First-principles data

AgAu2InSb [No. 156] by PET-OMat-S (machine-learned potential) -> E_f -0.07 eV per atom
CdSSe5Zn5 [No. 6] by DFT-LDA -> CBM effective mass 0.08 m0
Hg2Se2TeZn [No. 119] by vdW-DF-cx -> mean atomic volume 28.3 Å³/atom
Al3MnRh2 [No. 123], (110) plane strained biaxially by +3%, remaining dimensions unchanged by MACE-MPA-0 (machine-learned potential) (remark: without LO-TO splitting) -> highest Γ-point phonon frequency 312 1/cm
zinc-blende beryllium sulfide [No. 216], (111)-plane biaxial strain: +1% by HSE06+BSE -> refractive index at 589 nm including excitonic effects 2.495
InMg4Pd2Sr [No. 71] by optB88-vdW (remark: doubtful: it includes the strain energy of another functional's geometry) -> E_f -0.49 eV per atom
NbPt2Zn3 [No. 123] by PET-OMat-S (machine-learned potential) -> arithmetic mean of the Voigt and Reuss shear moduli 53.83 GPa, polycrystalline Young's modulus (Hill) 144.5 GPa, C11 242.3 GPa, C12 95.50 GPa, C13 136.2 GPa, C33 161.9 GPa
Be2Cd2STe3 [No. 25] by HISS (remark: without LO-TO splitting) -> highest Γ-point phonon frequency 510 1/cm
Br3CsIRb3 [No. 38] by DFT (PBEsol) -> E_f -1.81 eV per atom
AgCuMgSe4Si [No. 82] by r²SCAN+SOC -> mean atomic volume 23.5 Å³/atom
zinc indium selenide (ZnIn2Se4) [No. 111], (001)-plane biaxial strain: +1% by DFT-LDA (remark: without LO-TO splitting) -> highest Γ-point phonon frequency 229 1/cm
MoNb3S8 [No. 160] by optB88-vdW -> density of states within about 0.4 eV of the Fermi energy 0.671 states/eV per atom
NbPt [P4/mmm] by PET-OMat-S (machine-learned potential) -> K0 223 GPa
Au3Cu [No. 221] by r²SCAN+D3(BJ) -> calculated band gap 0.00 eV; vs measured: band gap 0 eV (ordered L1_2, metallic, no gap)
Al2AsGa2Sb3 [No. 160] by PET-OMat-S (machine-learned potential) -> min. optical phonon freq. at Γ (imag. as negative) 37.54 1/cm
Mg2O3Zn [No. 139], at 8 GPa by DFT (PBEsol) -> mean atomic volume 9.1 Å³/atom
ordered Cd0.5Hg0.5Se [No. 8], (001) plane strained biaxially by +1.5%, remaining dimensions unchanged by r2SCAN meta-GGA -> min. optical phonon freq. at Γ (imag. as negative) 21.67 1/cm
HfLu2MgO6 [No. 148] by DFT (PBEsol) -> arithmetic mean of the Voigt and Reuss shear moduli 70.08 GPa, polycrystalline Young's modulus (Hill) 174.5 GPa, C11 325.6 GPa, C12 118.3 GPa, C13 39.61 GPa
BiNi6V [No. 123], (001)-plane biaxial strain: -1% by N12 -> mean atomic volume 12.1 Å³/atom
Sc3Pd2Ni [P4/mmm], -2% uniaxial strain along [110] by HSE06 hybrid DFT -> density of states within about 0.2 eV of the Fermi energy 0.488 states/eV per atom, uniaxial stress (+ tensile, − compressive) -2.633 GPa
BCHf [No. 194] by PET-OMat-S (machine-learned potential) -> C44 150.5 GPa, VRH Poisson's ratio 0.230, polycrystalline P-wave velocity 6.051 km/s, S-wave velocity of the polycrystalline material 3.584 km/s, Debye temperature ΘD from the average sound velocity 559.0 K
Be2Se3Zn [No. 9], (001)-plane biaxial strain: +1.2% by r2SCAN meta-GGA -> εs 8.4
Ag2Ga5Al [I4/mmm] by DFT-LDA (remark: doubtful: it includes the strain energy of another functional's geometry) -> E_f 0.06 eV per atom
KLaSTe [No. 160] by r2SCAN meta-GGA (remark: without LO-TO splitting) -> highest Γ-point phonon frequency 204 1/cm